Calculated properties

Q: What does ωB97M-V/C-PCM//B3LYP-D4 give for the aqueous oxidation of the Si-H bond of SiH(SiH3)(OH)-H (a cluster model of silicon) by H2O2 (3 further explicit waters, etchant at 1 mol/L, multistep oxidation) (remark: this method missed its lab check; the change with temperature is unreliable)?
A: The log10(k_Eyring/s⁻¹) per bond at 80 °C with 1 mol/L etchant is -7.9.

Q: What does DLPNO-CCSD(T)/CBS//B3LYP-D4 plus ωB97M-V/SMD solvation give for aqueous OH⁻ cleaving the Si-Si bond of SiF3-SiH2PH2 (phosphorus-doped Si, cluster model) (plus 3 explicit H2O, etchant conc. 1 M, proceeding associatively) (remark: this method missed its lab check; the change with temperature is unreliable)?
A: The log10(k_Eyring/s⁻¹) per bond at 80 °C with 1 mol/L etchant is 2.5.

Task: estimate the ωB97M-V/C-PCM//B3LYP-D4 result for the aqueous In(OH)2(H2O)-PH2 + HBr reaction (In–P cleavage, InP cluster model) (pathway with the new ligand coordinating to the metal first, 3 additional explicit waters, preformed etchant complex at 1 mol/L) (remark: this method missed its lab check; the change with temperature is unreliable; the metal has fewer neighbors than in many solids, so may react far more easily than its film; the metal may hold too few waters; ωB97M-V's barriers on metals are below measured ones).
Answer: log₁₀(k_TST/s⁻¹) per bond (80 °C, [preassociated etchant] = 1 M) -2.6

Task: estimate the ωB97M-V/C-PCM//B3LYP-D4 result for Si-Si bond cleavage in SiF3-SiH2SiH3 (a cluster model of silicon) by HF in aqueous solution (plus 3 explicit H2O, etchant conc. 1 M, proceeding associatively) (remark: this method missed its lab check; the change with temperature is unreliable; B3LYP-D4 and ωB97M-V disagree, so the saddle may be misplaced).
Answer: log10(k_Eyring/s⁻¹) per bond at 80 °C with 1 mol/L etchant -3.9

Task: estimate the ωB97M-V/C-PCM//B3LYP-D4 result for F⁻-induced Hf–N scission under aqueous conditions in the HfF3-NH2 cluster model of an oxidized hafnium nitride surface (with 3 extra explicit water molecules and 1 M etchant, route where the new group first attaches to the metal) (remark: this method missed its lab check; the change with temperature is unreliable; the metal has fewer neighbors than in many solids, so may react far more easily than its film; the metal may hold too few waters; ωB97M-V's barriers on metals are below measured ones).
Answer: log10(k_Eyring/s⁻¹) per bond at 80 °C with 1 mol/L etchant 5.4

Q: What does ωB97M-V/C-PCM//B3LYP-D4 give for the aqueous cleavage of the Si-O bond of Si(CH3)2-O in the ring Si(CH3)2O(SiH2O) (a cluster model of a low-k organosilicate) by HF with H3O⁺ (3 additional explicit water molecules, 1 M preassociated etchant, associative pathway) (remark: this method missed its lab check; the change with temperature is unreliable)?
A: The log₁₀(k_TST/s⁻¹) per bond (80 °C, [preassociated etchant] = 1 M) is 3.0.

Task: estimate the LC-ωPBE-D3(BJ)/SMD//B3LYP-D4 result for H3O⁺-mediated Ti–O bond hydrolysis in Ti(OH)2F–OTi(OH)3 (TiO2 cluster model) in aqueous solution (explicit solvation by 3 extra waters, 1 molar etchant, hydrolytic mechanism) (remark: this method missed its lab check; the change with temperature is unreliable; the metal has fewer neighbors than in many solids, so may react far more easily than its film; the metal may hold too few waters; ωB97M-V's barriers on metals are below measured ones; forms with a further bridge, which can be much lower, were left out).
Answer: log10(k_Eyring/s⁻¹) per bond at 80 °C with 1 mol/L etchant 6.9 and log10(k_Eyring/s⁻¹) per bond at 160 °C with 1 mol/L etchant 6.7

Task: estimate the r²SCAN-D4/SMD//B3LYP-D4 result for the cleavage of the Sn–O bond of the tin silicate cluster model SnF3-OSi(OH)3 by HF2⁻ in water (with 3 extra explicit water molecules and 1 M etchant, route where the new group first attaches to the metal) (remark: this method missed its lab check; the change with temperature is unreliable; the metal has fewer neighbors than in many solids, so may react far more easily than its film; the metal may hold too few waters; ωB97M-V's barriers on metals are below measured ones; forms with a further bridge, which can be much lower, were left out).
Answer: log10(k_Eyring/s⁻¹) per bond at 80 °C with 1 mol/L etchant 4.8

Task: estimate the DLPNO-CCSD(T)/CBS//B3LYP-D4 plus ωB97M-V/SMD solvation result for HO2⁻ cleavage of the Si–N bond in Si(OH)F2–NHSiH3 (Si3N4 cluster model) in aqueous solution, without O–O bond scission (plus 3 explicit H2O, etchant conc. 1 M, proceeding associatively) (remark: this method missed its lab check; the change with temperature is unreliable; a deeper minimum may come first, from which it would be higher; ωB97M-V's Si-N barriers are far below those from measured etch rates).
Answer: log10(k_Eyring/s⁻¹) per bond at 80 °C with 1 mol/L etchant 5.6

Task: estimate the ωB97M-V/C-PCM//B3LYP-D4 result for the aqueous cleavage of the Sn-O bond of Sn(CH3)(OH)2-OSn(OH)2CH3 (a cluster model of a tin-oxo resist) by F⁻ (with 3 extra explicit water molecules and 1 M etchant, route where the new group first attaches to the metal) (remark: this method missed its lab check; the change with temperature is unreliable; the metal has fewer neighbors than in many solids, so may react far more easily than its film; the metal may hold too few waters; ωB97M-V's barriers on metals are below measured ones; forms with a further bridge, which can be much lower, were left out).
Answer: log10(k_Eyring/s⁻¹) per bond at 80 °C with 1 mol/L etchant 7.3

Q: What does ωB97M-V/C-PCM//B3LYP-D4 give for the aqueous oxidation of the Si-H bond of SiH2(SiH3)-H (a cluster model of silicon) by H2O2 with HCl (3 further explicit waters, etchant at 1 mol/L, its parts already together, one-step oxidation) (remark: this method missed its lab check; the change with temperature is unreliable; probably too high, as this functional overestimates saddles with a long O-O bond)?
A: The log₁₀(k_TST/s⁻¹) per bond (80 °C, [preassociated etchant] = 1 M) is -9.6.

Task: estimate the r²SCAN-D4/SMD//B3LYP-D4 result for water attack facilitated by H3PO4(aq) on the SiN_x model cluster Si(NH2)2F-NHSiH3 with rupture of the Si–N bond (plus 3 explicit H2O, etchant conc. 1 M, proceeding associatively) (remark: this method missed its lab check; the change with temperature is unreliable; probably overstates the barrier, as another protonated group would leave first; another of the molecules may react from a side branch more easily; ωB97M-V's Si-N barriers are far below those from measured etch rates).
Answer: log10(k_Eyring/s⁻¹) per bond at 80 °C with 1 mol/L etchant 3.4 and log10(k_Eyring/s⁻¹) per bond at 160 °C with 1 mol/L etchant 5.2

Task: estimate the r²SCAN-D4/SMD//B3LYP-D4 result for the wet-etch step in which aqueous F⁻ together with NH4⁺ breaks the Si-Ge bond of Si(OH)3-GeH3 (cluster model for SiGe) (3 additional explicit water molecules, 1 M preassociated etchant, associative pathway) (remark: this method missed its lab check; the change with temperature is unreliable; ωB97M-V's barriers for Ge and SiGe are far above those from measured etch rates).
Answer: log₁₀(k_TST/s⁻¹) per bond (80 °C, [preassociated etchant] = 1 M) 6.3

Task: estimate the LC-ωPBE-D3(BJ)/SMD//B3LYP-D4 result for the aqueous cleavage of the Al-P bond of Al(OH)2(H2O)-PH2 (a cluster model of AlP) by HCl (3 further explicit waters, etchant at 1 mol/L, its parts already together, a path on which the metal first binds the new group) (remark: this method missed its lab check; the change with temperature is unreliable; the metal has fewer neighbors than in many solids, so may react far more easily than its film; the metal may hold too few waters; ωB97M-V's barriers on metals are below measured ones).
Answer: log₁₀(k_TST/s⁻¹) per bond (80 °C, [preassociated etchant] = 1 M) 6.9

Task: estimate the ωB97M-V/C-PCM//B3LYP-D4 result for the H2SO4-assisted hydrolysis of the Si-O bond of Si(OH)3-OH in aqueous solution (3 additional explicit water molecules, 1 M preassociated etchant, associative pathway) (remark: this method missed its lab check; the change with temperature is unreliable).
Answer: log₁₀(k_TST/s⁻¹) per bond (80 °C, [preassociated etchant] = 1 M) 2.9 and log₁₀(k_TST/s⁻¹) per bond (160 °C, [preassociated etchant] = 1 M) 3.0

Task: estimate the PBE0-D3(BJ)/SMD//B3LYP-D4 result for the aqueous cleavage of the Si-O bond of SiH(CH3)2-OSiH3 (a cluster model of a silylated oxide or low-k film) by acid hydrolysis with H3O⁺ (plus 3 explicit H2O, etchant conc. 1 M, proceeding associatively) (remark: this method missed its lab check; the change with temperature is unreliable; probably too high, as the hydronium must stay beside the bond).
Answer: log10(k_Eyring/s⁻¹) per bond at 80 °C with 1 mol/L etchant -1.5 and log10(k_Eyring/s⁻¹) per bond at 160 °C with 1 mol/L etchant -0.5

Task: estimate the LC-ωPBE-D3(BJ)/SMD//B3LYP-D4 result for Ga–As bond oxidation in GaCl2(H2O)-AsH2 (GaAs cluster model) by aqueous Br2 (stepwise oxidation mechanism, 3 additional explicit waters, etchant concentration 1 mol/L) (remark: this method missed its lab check; the change with temperature is unreliable; the metal has fewer neighbors than in many solids, so may react far more easily than its film; the metal may hold too few waters; ωB97M-V's barriers on metals are below measured ones).
Answer: log10(k_Eyring/s⁻¹) per bond at 80 °C with 1 mol/L etchant 11.2

Q: What does LC-ωPBE-D3(BJ)/SMD//B3LYP-D4 give for the aqueous cleavage of the Si-H bond of SiH(SiH3)(OH)-H (a cluster model of silicon) by F⁻ (3 further explicit waters, etchant at 1 mol/L, associative path) (remark: this method missed its lab check; the change with temperature is unreliable)?
A: The log10(k_Eyring/s⁻¹) per bond at 80 °C with 1 mol/L etchant is -2.4.

Q: What does r²SCAN-D4/SMD//B3LYP-D4 give for the aqueous cleavage of the B-O bond of B(OH)F-OSi(OH)3 (a cluster model of borosilicate glass) by two HF (3 additional explicit water molecules, 1 M preassociated etchant, associative pathway) (remark: this method missed its lab check; the change with temperature is unreliable; rough, as its top isn't a saddle; a lower path may exist)?
A: The log₁₀(k_TST/s⁻¹) per bond (80 °C, [preassociated etchant] = 1 M) is 6.5.

Q: What does LC-ωPBE-D3(BJ)/SMD//B3LYP-D4 give for Si-Si bond breaking in SiF2-Si by H2O with NH3 assistance, edge site, ten-atom Si cage with H termination, (100)-face cluster model, aqueous (plus 3 explicit H2O, etchant conc. 1 M, proceeding associatively) (remark: this method missed its lab check; the change with temperature is unreliable)?
A: The log10(k_Eyring/s⁻¹) per bond at 80 °C with 1 mol/L etchant is 5.5.

Task: estimate the ωB97M-V/C-PCM//B3LYP-D4 result for Si(OSiH3)(OH)2–OH + H2O (aqueous Si–O cleavage assisted by H3PO4, SiO2 cluster model) (plus 3 explicit H2O, etchant conc. 1 M, proceeding associatively) (remark: this method missed its lab check; the change with temperature is unreliable).
Answer: log10(k_Eyring/s⁻¹) per bond at 80 °C with 1 mol/L etchant -2.1 and log10(k_Eyring/s⁻¹) per bond at 160 °C with 1 mol/L etchant -1.4

Q: What does LC-ωPBE-D3(BJ)/SMD//B3LYP-D4 give for the aqueous cleavage of the Si-O bond of Si(OH)3-OGe(OH)3 (a cluster model of SiGe's oxide) by HF with H3PO4 (3 additional explicit water molecules, 1 M preassociated etchant, associative pathway) (remark: this method missed its lab check; the change with temperature is unreliable)?
A: The log₁₀(k_TST/s⁻¹) per bond (80 °C, [preassociated etchant] = 1 M) is 2.0 and the log₁₀(k_TST/s⁻¹) per bond (160 °C, [preassociated etchant] = 1 M) is 1.6.

Task: estimate the LC-ωPBE-D3(BJ)/SMD//B3LYP-D4 result for the aqueous cleavage of the Si-P bond of SiH2(OH)-PH2 (a cluster model of phosphorus-doped silicon) by F⁻ with NH4⁺ (3 additional explicit water molecules, 1 M preassociated etchant, associative pathway) (remark: this method missed its lab check; the change with temperature is unreliable).
Answer: log₁₀(k_TST/s⁻¹) per bond (80 °C, [preassociated etchant] = 1 M) 3.3

Task: estimate the r²SCAN-D4/SMD//B3LYP-D4 result for the aqueous cleavage of the Si-C bond of Si(OH)2F-CH2SiH3 (a cluster model of SiC or SiCO) by water (helped by NH3) (3 further explicit waters, etchant at 1 mol/L, associative path) (remark: this method missed its lab check; the change with temperature is unreliable).
Answer: log10(k_Eyring/s⁻¹) per bond at 80 °C with 1 mol/L etchant -6.0

Q: What does r²SCAN-D4/SMD//B3LYP-D4 give for water attack facilitated by H3PO4(aq) on the SiN_x model cluster Si(NH2)3-NHSiH3 with rupture of the Si–N bond (plus 3 explicit H2O, etchant conc. 1 M, proceeding associatively) (remark: this method missed its lab check; the change with temperature is unreliable; probably overstates the barrier, as another protonated group would leave first; a lower path may exist; ωB97M-V's Si-N barriers are far below those from measured etch rates)?
A: The log10(k_Eyring/s⁻¹) per bond at 80 °C with 1 mol/L etchant is 7.7 and the log10(k_Eyring/s⁻¹) per bond at 160 °C with 1 mol/L etchant is 8.9.

Q: What does LC-ωPBE-D3(BJ)/SMD//B3LYP-D4 give for the aqueous cleavage of the Al-N bond of Al(OH)F(H2O)-NHAl(OH)2(H2O) (a cluster model of AlN) by F⁻ (3 further explicit waters, etchant at 1 mol/L, a path on which the metal first binds the new group) (remark: this method missed its lab check; the change with temperature is unreliable; the metal has fewer neighbors than in many solids, so may react far more easily than its film; the metal may hold too few waters; ωB97M-V's barriers on metals are below measured ones; forms with a further bridge, which can be much lower, were left out)?
A: The log10(k_Eyring/s⁻¹) per bond at 80 °C with 1 mol/L etchant is 5.6.

Task: estimate the PBE0-D3(BJ)/SMD//B3LYP-D4 result for the aqueous cleavage of the Si-N bond of Si(OH)3-NH2 (a cluster model of silicon nitride) by water (helped by H3PO4) (3 further explicit waters, etchant at 1 mol/L, associative path) (remark: this method missed its lab check; the change with temperature is unreliable; another of the molecules may react from a side branch more easily; ωB97M-V's Si-N barriers are far below those from measured etch rates).
Answer: log10(k_Eyring/s⁻¹) per bond at 80 °C with 1 mol/L etchant 7.1

Q: What does ωB97M-V/C-PCM//B3LYP-D4 give for Cl⁻-induced Ti–N scission under aqueous conditions in the Ti(OH)3-NHTi(OH)3 cluster model of an oxidized titanium nitride surface (with 3 extra explicit water molecules and 1 M etchant, route where the new group first attaches to the metal) (remark: this method missed its lab check; the change with temperature is unreliable; the metal has fewer neighbors than in many solids, so may react far more easily than its film; the metal may hold too few waters; ωB97M-V's barriers on metals are below measured ones; forms with a further bridge, which can be much lower, were left out)?
A: The log10(k_Eyring/s⁻¹) per bond at 80 °C with 1 mol/L etchant is 8.5.

Task: estimate the LC-ωPBE-D3(BJ)/SMD//B3LYP-D4 result for OH⁻ attack on a Zr(OH)2F-OZr(OH)3 cluster representing ZrO2 with Zr–O bond rupture in aqueous medium (explicit solvation by 3 extra waters, 1 molar etchant, hydrolytic mechanism) (remark: this method missed its lab check; the change with temperature is unreliable; the metal has fewer neighbors than in many solids, so may react far more easily than its film; the metal may hold too few waters; ωB97M-V's barriers on metals are below measured ones; forms with a further bridge, which can be much lower, were left out).
Answer: log10(k_Eyring/s⁻¹) per bond at 80 °C with 1 mol/L etchant 5.0

Task: estimate the r²SCAN-D4/SMD//B3LYP-D4 result for the aqueous cleavage of the Ge-O bond of Ge(OH)3-OSiH3 (a cluster model of SiGe's oxide) by HF (6 further explicit waters, etchant at 1 mol/L, associative path) (remark: this method missed its lab check; the change with temperature is unreliable).
Answer: log10(k_Eyring/s⁻¹) per bond at 80 °C with 1 mol/L etchant 6.9

Q: What does r²SCAN-D4/SMD//B3LYP-D4 give for the Si–Si bond-breaking reaction between HF2⁻ and Si(OH)3-Si(SiH3)2GeH3, a cluster model for SiGe, in water (plus 3 explicit H2O, etchant conc. 1 M, proceeding associatively) (remark: this method missed its lab check; the change with temperature is unreliable)?
A: The log10(k_Eyring/s⁻¹) per bond at 80 °C with 1 mol/L etchant is 6.4.

Task: estimate the LC-ωPBE-D3(BJ)/SMD//B3LYP-D4 result for the aqueous cleavage of the Si-H bond of Si(OSiH3)2(SiH3)-H (a cluster model of silicon's native oxide) by water (helped by NH3) (3 further explicit waters, etchant at 1 mol/L, associative path) (remark: this method missed its lab check; the change with temperature is unreliable).
Answer: log10(k_Eyring/s⁻¹) per bond at 80 °C with 1 mol/L etchant 1.8